Computed values

At the GGA-PBEsol level, PbGe<sub>3</sub>Si (space group Imm2) (+3% strain along the [010] axis, no transverse cell relaxation) shows a lowest ω<sub>opt</sub>(Γ) (< 0 if imaginary) of 30.95 cm^-1.
At the r²SCAN level, InTe (indium monotelluride) (space group Fm-3m) (-1.2% (111) biaxial strain) (remark: without LO-TO splitting) shows an ω<sub>max</sub>(Γ) of 86 cm^-1.